Computed values

formula	symmetry	case	functional	remark	result
elemental silicon-I	-	substitutional Zn atom, net spin 2 μB at charge 0 and 1 μB at charge -1	r²SCAN	the spin is unsure; such values missed their lab check	emission width at 0 K (hole capture at charge -1) 0.06 eV
beta-trisilicon tetranitride	P6_3/m	vacancy-Si pair (V_N–Si_N), on the N site with 3 Si neighbours at a mean 1.73 Å and the N site with 3 Si neighbours at a mean 1.74 Å, net spin 0 μB at charge +2 and 1 μB at charge +1, in a metastable form at charge +1	HSE	such values missed their lab check	emission width at 0 K (electron capture at charge +2) 0.53 eV; emission width at 0 K (hole capture at charge +1) 0.54 eV
α-Al2O3	R-3c	Fe on Al's site, net spin 4 μB at charge +1 and 5 μB at charge 0, in a metastable form at charge +1	HISS	such values missed their lab check	emission width at 0 K (electron capture at charge +1) 0.83 eV
m-hafnium(IV) oxide	-	Co at an interstitial site, net spin 1 μB at charge +2 and 2 μB at charge +1	HISS	a lower electronic state was found; the host also self-traps holes; such values missed their lab check	emission width at 0 K (hole capture at charge +1) 0.63 eV
disilicon dinitride oxide	Cmc2_1	Zn on the Si site, net spin 2 μB at charge 0 and 1 μB at charge -1, in a metastable form at charge -1	DD-r2SCAN	such values missed their lab check	emission width at 0 K (electron capture at charge 0) 0.66 eV; emission width at 0 K (hole capture at charge -1) 0.61 eV
wurtzite gallium mononitride	P6_3mc	H-vacancy pair (H_i–V_N), net spin 1 μB at charge +1 and 0 μB at charge 0	HISS	one charge is never the lowest (negative U); such values missed their lab check	emission width at 0 K (hole capture at charge 0) 0.47 eV
hexagonal lanthanum sesquioxide	P-3m1	vacancy on the O sublattice, on the O site with 6 La neighbours at a mean 2.73 Å, net spin 0 μB at charge 0 and 1 μB at charge -1	HSE	one charge is never the lowest (negative U); the host also self-traps holes; such values missed their lab check	emission width at 0 K (hole capture at charge -1) 0.47 eV
4H-carborundum	-	Pt on the Si site, on the hexagonal site of Si, net spin 0 μB at charge +2 and 1 μB at charge +1	DD-r2SCAN	such values missed their lab check	emission width at 0 K (electron capture at charge +2) 0.36 eV
hafnium zirconate	Pc	Pt on the Hf site, net spin 0 μB at charge 0 and 1 μB at charge -1	HSE	the host also self-traps holes; such values missed their lab check	emission width at 0 K (hole capture at charge -1) 0.48 eV
α-quartz SiO2	P3221	Sb on Si's site, net spin 1 μB at charge 0 and 0 μB at charge -1, in a metastable form at charge 0	r²SCAN	such values missed their lab check	emission width at 0 K (electron capture at charge 0) 0.60 eV; emission width at 0 K (hole capture at charge -1) 0.58 eV
monoclinic gallium sesquioxide	-	N at an interstitial site, net spin 2 μB at charge +1 and 1 μB at charge 0, in a metastable form at charge +1	DD-r2SCAN	such values missed their lab check	emission width at 0 K (electron capture at charge +1) 0.64 eV
c-boron nitride	-	O on the N site, net spin 1 μB at charge 0 and 0 μB at charge -1	r²SCAN	one charge is never the lowest (negative U); such values missed their lab check	emission width at 0 K (hole capture at charge -1) 0.83 eV
wurtzite aluminium nitride	-	Zn on the Al site, net spin 1 μB at charge 0 and 0 μB at charge -1	DD-r2SCAN	such values missed their lab check	emission width at 0 K (electron capture at charge 0) 0.54 eV; emission width at 0 K (hole capture at charge -1) 0.44 eV
cubic diamond (carbon)	-	substitutional Cu atom, net spin 3 μB at charge 0 and 2 μB at charge -1	HISS	such values missed their lab check	emission width at 0 K (hole capture at charge -1) 0.23 eV
zinc-blende gallium monoarsenide	-	P on the Ga site, net spin 1 μB at charge +1 and 0 μB at charge 0, in a metastable form at charge 0	r²SCAN	the same atoms are lower as another defect; such values missed their lab check	emission width at 0 K (hole capture at charge 0) 0.11 eV
cubic yttrium sesquioxide	Ia-3	vacancy on the O sublattice, net spin 0 μB at charge +2 and 1 μB at charge +1	DD-r2SCAN	the host also self-traps holes; such values missed their lab check	emission width at 0 K (hole capture at charge +1) 0.50 eV
CuAu-I ordered InGaAs2	-	Ga antisite on the As site, net spin 0 μB at charge 0 and 1 μB at charge -1	DD-r2SCAN	such values missed their lab check	emission width at 0 K (hole capture at charge -1) 0.10 eV
bixbyite diindium trioxide	-	Bi on the In site, on the In site with 6 O neighbours at a mean 2.19 Å, net spin 1 μB at charge +1 and 0 μB at charge 0	HSE	the host also self-traps holes; such values missed their lab check	emission width at 0 K (hole capture at charge 0) 0.47 eV
diamond-cubic Ge	Fd-3m	Ga on Ge's site next to a vacancy of Ge, net spin 1 μB at charge -2 and 0 μB at charge -3	HISS	such values missed their lab check	emission width at 0 K (hole capture at charge -3) 0.06 eV